Simulation summary

binary-encounter-Bethe (BEB) theory on G0W0 levels//ωB97X-D3(BJ) predicts that gaseous BF2(NH3) (name: amminedifluoroboron) (remark: not checked against measurements) has a total ionisation cross section σ_ion for 8 eV electrons of 0.125 Å², a total ionisation cross section σ_ion for 10 eV electrons of 0.388 Å², a total ionisation cross section σ_ion for 12 eV electrons of 0.613 Å², a total ionisation cross section σ_ion for 15 eV electrons of 0.952 Å², a total ionisation cross section σ_ion for 20 eV electrons of 2.02 Å² and a total ionisation cross section σ_ion for 30 eV electrons of 4.23 Å².
HSE06 hybrid DFT predicts that the hydrogen-magnesium pair (H_i–Mg_Al) in w-AlN (spin magnetic moments of 0 and 1 μB in charge states 0 and -1, respectively, metastable in charge state -1) (remark: one charge is never the lowest (negative U); one vibration describes it poorly; such values missed their lab check) has a Huang–Rhys factor in charge state 0, starting from the geometry of charge state -1 of 20, an effective phonon energy at charge 0, 0/-1 configuration coordinate of 196 meV, an effective phonon energy at charge -1, 0/-1 configuration coordinate of 74 meV and a FWHM at 0 K of the luminescence from hole capture by a centre of charge -1 of 0.90 eV.
r²SCAN+rVV10//rev-vdW-DF2 predicts that O2(ads) → 2 O(ads) on the Ru(10-15) surface with a preadsorbed dmpd coverage of 1.2 nm⁻² (1.69 nm² cell, dmpd: 2,4-dimethylpentadienyl) (remark: the same calculation in rev-vdW-DF2 missed its lab check on clean surfaces' barriers; the clean surface's value is doubtful; the clean surface's cell may differ in width) has a change in apparent activation energy relative to the clean surface, both measured from the gas phase of 0.01 eV.
HSE06 hybrid DFT gives C on Si's site next to Ti on Si's site in 4H-SiC (P63mc) (in its lowest form at each charge) (remark: not checked against measurements) a V_rel (q = 0) of -5.1 Å3, a dE_f/dε for biaxial strain in the (001) plane, tension positive, q = 0 of 84 meV/%, a strain derivative of the defect formation energy for uniaxial stress along [100] (tensile strain positive), charge state 0, minimum over defect orientations of 2 meV/% and a dE_f/dε for uniaxial stress ∥ [100] (ε > 0 in tension, q = 0, max. over orientations) of 50 meV/%.
B3LYP-D4/C-PCM predicts that the first intermediate in the aqueous cleavage of the Ta-N bond of TaO(OH)2-NHTaO(OH)2 (a cluster model of the oxidised surface of a nitride of Ta) by H3PO4 (3 further explicit waters, etchant at 1 mol/L, a path on which the metal first binds the new group; at this point: with the bond whole and a new group other than water on the metal) has a Ta–N_LG distance (LG: leaving group) of 2.218 angstrom.
r²SCAN+rVV10 on rescaled r²SCAN geometries gives a nitrogen interstitial (N_i) in TiB2 (No. 191) (energetically most favorable site, N supplied by NH3 precursor, H2 given off) (remark: not checked against measurements) an energy of solution ΔE_sol (ZPE not included) of 5.57 eV and an energy of dissolution (r2SCAN ZPVE included) of 5.18 eV.
transition-state theory on ωB97M-V//r²SCAN+rVV10 gives the reaction H2 → H* + H* (dissociative adsorption) on bare GaAs(110) (1.35 nm² cell) (remark: r2SCAN+rVV10 missed its lab check on barriers) a log rate (base 10, s⁻¹ per free site) with the gas at 1 Torr as the initial state, at 100 °C of -14.9, a log rate (base 10, s⁻¹ per free site) with the gas at 1 Torr as the initial state, at 200 °C of -10.9, a log rate (base 10, s⁻¹ per free site) with the gas at 1 Torr as the initial state, at 300 °C of -8.4 and a log rate (base 10, s⁻¹ per free site) with the gas at 1 Torr as the initial state, at 400 °C of -6.5.
HSE06 hybrid DFT gives an As dangling bond (backed by one As, one Ga and one In) with added S near the interface of Al2O3 on As-terminated In0.5Ga0.5As(001) (depth 0.9 Å in the In0.5Ga0.5As, upper As-terminated (001) face against Al2O3, interface 1) (remark: one site in one model; one charge is only metastable; a lower structure may be missing; the passivant also bonds to other atoms; includes a wider rearrangement of the stack; this method missed its lab check) a (+1/0) charge transition level above the VBM of In0.5Ga0.5As of -0.09 eV, a (+1/-1) charge transition level above the VBM of In0.5Ga0.5As of -0.23 eV and a (0/-1) charge transition level above the VBM of In0.5Ga0.5As of -0.38 eV.
optB86b-vdW on r²SCAN geometries predicts that osmium diffusion by exchange with a vacancy in WC (No. 187) (occupying the C lattice site, associated with a missing C atom) (remark: the same calculation in r2SCAN missed its lab check; an upper bound) has a Q at fixed vacancy concentration of 2.25 eV.
LAK on r²SCAN geometries predicts that wurtzite CdSe, space group P6₃mc (No. 186), doped with In at 1.39% of the Cd sites (2.4×10^20 cm^-3) (periodic impurity array (q = 0), undoped r2SCAN+rVV10 latt. params., w/o SOC) (remark: not checked against measurements) has a doping-induced shift of the lowest VBM-derived level of -0.246 eV, a lowest-sublevel spectral weight of the split valence band edge Ev of 7 %, a change in energy with doping of the next-to-lowest level arising from valence band edge splitting of -0.003 eV and a spectral weight of the second-lowest sublevel of the split valence band edge of 92 %.
rev-vdW-DF2 gives the band of the O-H stretch of weakly hydrogen-bonded OH bonded to Si (the higher in wavenumber of 2 such; 2 modes per cell) at the reacting site before the step O-H* + Si(nPr)Cl3 → O-Si(nPr)Cl2* + HCl on low-cristobalite SiO2(101) (single-silanol coverage: 4.9 nm⁻²) (simulation cell of 1.6 nm²) (remark: not checked against measurements) an out-of-plane IR intensity per cell of 6.0 km/mol.
RPBE//r²SCAN+rVV10 gives the etch step (*Ge)(*GeH)GeI2 + HI(g) → (*Ge)GeI3 + *GeH2 (HI breaking the Ge-Ge chain bond; once the site has reacted with 1 HI) on Ge(110) with a single hydrogen atom chemisorbed on each first-layer germanium atom (in-plane cell area of 1.36 nm²) (remark: r2SCAN+rVV10 missed its lab check on barriers; a higher saddle may lie on the way; a lower path may exist; other bonds change too; the saddle covers only a later part of the step) an E(TS) − E(adsorbed reactants) of 0.30 eV, a relative TS energy (separated reactants = 0) of 0.39 eV and an effective barrier (largest energy rise from an earlier to a later state along the pathway) of 0.39 eV.
LAK ΔSCF on r²SCAN geometries predicts that a Ti atom (bonded to 3 O at 2.04 to 2.20 Å and 3 N at 2.07 to 2.14 Å; bonded to the added O; in the electrode's outer plane that the polarization points away from) at interstitial O (1.5 Å into the orthorhombic Hf0.5Zr0.5O2 from the electrode's outer plane that the polarization points away from) in a stack of orthorhombic Hf0.5Zr0.5O2 capacitor with TiN(111) electrodes and an excess of 5.6 oxygen atoms per nm² (remark: atoms' shifts narrowly missed their lab check; one small model of the interface; the oxide has a head-to-head domain wall; includes a wider rearrangement of the stack; atoms move off their sites) has a Fermi-level-referenced Ti 2p3/2 binding energy (calibrated with one measured line) of 455.09 eV and a Ti 2p XPS chemical shift from the mean line of the electrode interior in the defect-free stack of 0.07 eV.
LAK on r²SCAN geometries predicts that an O atom (bonded to 2 In and 2 Zn at 1.98 to 2.22 Å) (the lower in coupling of 2 such) in amorphous oxide of In and Zn in the atomic ratio 1:2 (quenched, defect-free, sample ID 7) (remark: such values missed their lab check; a learned potential made the glass) has a ¹⁷O quadrupole coupling C_Q (eQV_zz/h) of 1.91 MHz.
ωB97X-D3(BJ) predicts that the reactant complex of the gas-phase ligand exchange Ru(C2H5)Cp(CO)2 + Al(CH3)3 → Ru(C2H5)(CH3)(CO)2 + Al(CH3)2Cp (2S+1 = 1) has a d(Al–C) for the bond formed by the reaction of 3.20 angstrom and a Mayer bond order of the Al–C bond formed in the reaction of 0.04.
LAK on r²SCAN geometries gives an O atom (bonded to 3 Ga; 3.14 Å from the defect) at an O vacancy with two H 2.7 and 4.2 Å away (charge +2; as one H on metal and a hydroxyl; the missing O was bonded to 3 Ga; the metals nearest to the vacant site are Ga at 2.0 Å, Ga at 2.1 Å, Ga at 2.4 Å, Ga at 2.8 Å and Ga at 3.4 Å) in amorphous oxide of Ga and Zn in the atomic ratio 5:1 (remark: such values missed their lab check; a learned potential made the glass) a ¹⁷O quadrupole coupling C_Q (eQV_zz/h) of 3.96 MHz.
optB88-vdW//rev-vdW-DF2 predicts that TiI4 adsorbed on the CH3CH(CH2)CH3-precovered Al-terminated Al3Ti(110) surface (3.6 CH3CH(CH2)CH3/nm²) (A = 1.4 nm²) (remark: a rough estimate, and no saddle; the path's top lies elsewhere) has an adlayer penetration energy, referenced to the gas-phase molecule of 0.82 eV.
r²SCAN molecular dynamics gives a recoiling O atom in InGaZnO4 (layered, Ga/Zn-ordered structure, axes b < a < c, bonded to 3 In and 1 Zn, 182-atom cell at 0 K, kicked along [0.04 1 0.49], 31° from pointing at a bonded neighbour, on a line that passes 1.1 Å from the O atom 2.6 Å ahead, one trajectory after a recoil of 20.6 eV) (remark: may be off, as a trajectory didn't conserve energy well) a ΔE_pot at 2.85 fs (relative to the pristine crystal) of 1.71 eV, a ΔE_pot at 4.29 fs (relative to the pristine crystal) of 4.27 eV, a ΔE_pot at 5.77 fs (relative to the pristine crystal) of 7.94 eV, a ΔE_pot at 8.19 fs (relative to the pristine crystal) of 11.49 eV, a ΔE_pot at 12.29 fs (relative to the pristine crystal) of 8.72 eV and a ΔE_pot at 19.16 fs (relative to the pristine crystal) of 9.67 eV.
HSE06 hybrid DFT gives Hf on Ga's site next to Mg on Ga's site in β-Ga2O3 (C2/m) (charge +1, spin 1/2, on the Ga site with 6 O at a mean 2.00 Å and the Ga site with 6 O at a mean 2.00 Å, about C1 symmetry, nucleus: O with 3 Ga at 1.84 to 1.96 Å, 3.03 Å from the atom with the most spin) a ¹⁷O isotropic hyperfine coupling constant of -4.19 MHz, an anisotropic ¹⁷O hyperfine coupling constant b (A∥ = a + 2b) of -4.24 MHz, a ¹⁷O quadrupolar coupling constant CQ of 4.70 MHz, a nuclear quadrupole coupling asymmetry η of 0.44, a net unpaired spin inside the atomic Voronoi polyhedron of 0.022 electrons and a local s-channel spin population (PAW-sphere projection) of 0.001 electrons.
ωB97X-D3(BJ) predicts that the transition state of the gas-phase protolysis MoO2Cl2 + CH3C(O)OH → MoO2(CH3C(O)O)Cl + HCl (reaction path with spin multiplicity 1) has a H-Cl distance (forming bond) of 1.34 angstrom and a Mayer bond index for the forming H-Cl bond of 0.82.
HSE06 hybrid DFT gives an O vacancy with added N near the interface of amorphous HfO2 on amorphous InGa3Zn2O8 (0.2 Å into the amorphous HfO2 from interface 1) (remark: one site in one model; includes a wider rearrangement of the stack; a lower structure may be missing; not checked against measurements) an energy gain on capture of a free N atom (positive if bound), Fermi level at the a-InGa3Zn2O8 valence band maximum of 10.13 eV and an energy released on binding a free N atom, with the Fermi level at mid-gap of amorphous InGa3Zn2O8 of 5.84 eV.
PBE0-D3(BJ) on r²SCAN+rVV10 geometries predicts that the reaction Sn-O + NH3 → Sn-NH2 + H-O of one molecule with one Sn-O bond in SnO2 in non-crystalline form (site-averaged over 3 representative bonds) (remark: barely checked against measurements; a learned potential made the glass; probably about 0.2 eV too low, to judge by coupled cluster on molecules; the search is unsure in glasses with a metal; at some sites the attacked bond doesn't fully break; at some sites it includes a lasting rearrangement of the glass) has an ETS (vs. free gas + empty glass) of 2.49 eV.
r²SCAN ΔSCF on r²SCAN+rVV10 geometries gives a Cl atom (in Cl3OW; bonded to W, and to 2 Co of the surface) of reacted WOCl4 (split into Cl3OW (on Co) and Cl (on Co)) on bare Co(0001) (coverage 1.19 per nm²) (remark: its lab check passed, but had no case like this; other products may be lower) a Cl 2p3/2 BE (vs. EF, one-point calibration to experiment) of 198.81 eV.
r2SCAN meta-GGA gives the 48 In atoms in amorphous 4:1:1 indium-gallium-zinc oxide (quenched, defect-free, sample ID 7) (remark: not checked against measurements; a learned potential made the glass) a standard deviation of the initial-state In 1s core-level shift across atoms of 0.28 eV, a minimum minus mean In 1s binding energy in the initial-state approximation of -0.56 eV and a highest initial-state In 1s core-level shift (CLS) with respect to the atoms' mean binding energy of 0.65 eV.
RPBE-D3//r²SCAN+rVV10 predicts that acetone adsorbed on Si(111), with one H on each top Si atom (coverage 0.87 per nm², reacted: C3H7O (with H from the surface, on Si)) (remark: not checked against measurements; other products may be lower) has a reactive adsorption energy from the gas (negative if exothermic) of -1.36 eV.
PBEsol + non-self-consistent spin-orbit coupling on rescaled r²SCAN geometries gives a freestanding (110) thin film (t = 0.47 nm) of TaN (No. 225) (3-layer slab at 300 K, current in the [001] direction) (remark: not checked against measurements; functionals differ widely on its moments) a G_ball/W of 6.31 G₀/nm, a G_ballistic/A of 1.05 ×10¹⁵ S/m², a (G_bal/A)/(G_bal/A)_bulk of 0.746 and a conductivity normalised by its bulk value at the same constant τ of 0.430.
r2SCAN meta-GGA predicts that oxygen vacancy with incorporated selenium near the interface between amorphous SiO2 and the amorphous InGaZnO4 beneath it (0.8 Å into the a-InGaZnO4 from interface 1) (remark: one site in one model; the glass itself may hold the carrier; includes a wider rearrangement of the stack; the same calculation in HSE06 missed its lab check) has a (+4/+3) charge transition level above the VBM of amorphous InGaZnO4 of 0.53 eV and a (+3/+2) charge transition level above the VBM of amorphous InGaZnO4 of 0.64 eV.
DD-PBE0 on HSE06 geometries predicts that the fluorine-aluminum pair (F_O–Al_Zr) in HfZrO4 (No. 7) (polar orthorhombic phase, Hf and Zr in alternate (001) planes, charge -1, spin 1/2, on the O site with 1 Hf and 2 Zr at a mean 2.11 Å, about C1 symmetry, nucleus: Zr with 7 O at 2.06 to 2.29 Å, 3.49 Å from the atom with the most spin) has a net unpaired spin inside the atomic Voronoi polyhedron of 0.058 electrons.
r²SCAN+rVV10 gives rock salt GaN with Ca on 16.7% of the cation sites and Nb on 8.33% of the cation sites (stress-free, one quasi-random Ga36Ca8Nb4N48 cell) a V per cation of 21.88 Å3.
HSE06 ΔSCF on r²SCAN geometries predicts that the O atom (of those within 4 Å) whose 1s level changes most at interstitial H (charge -1) in amorphous 3:1:2 indium-gallium-zinc oxide (remark: not checked against measurements; a learned potential made the glass; without the cell's charged background, about 0.2 eV higher per unit of positive charge; some sites aren't minima in HSE06; some sites include a lasting rearrangement of the glass; most sites probably have a lower form) has an O 1s ⟨ΔEb⟩ over 28 sites (zero at the mean O binding energy of the film without defects) of -0.24 eV, a ΔBE(O 1s) relative to the O mean in the defect-free film (min of 28 sites) of -0.86 eV and a ΔBE(O 1s) relative to the O mean in the defect-free film (max of 28 sites) of 0.32 eV.
r²SCAN+rVV10//rev-vdW-DF2 gives solid Pd(C8H11O2)2 (C8H11O2 has SMILES CC(=O)C1=C([O-])CCCC1) (molecular crystal, orthorhombic, Pbca, Z = 4) (remark: the same calculation in rev-vdW-DF2 missed its lab check on differences between like compounds) an enthalpy of sublimation at 298 K of 171.2 kJ/mol.
HSE06 on r²SCAN geometries gives an O atom (bonded to 4 Zn; 3.73 Å from the defect) at an O vacancy holding two H (charge +2; as one H on metal and a hydroxyl; the missing O was bonded to 1 Ga and 3 Zn; nearest metals Ga at 1.7 Å, Zn at 2.3 Å, Zn at 2.8 Å, Zn at 3.0 Å and Zn at 3.4 Å) in amorphous oxide of Ga and Zn in the atomic ratio 1:2 (remark: such values missed their lab check; a learned potential made the glass) a ¹⁷O quadrupole coupling C_Q (eQV_zz/h) of 3.95 MHz.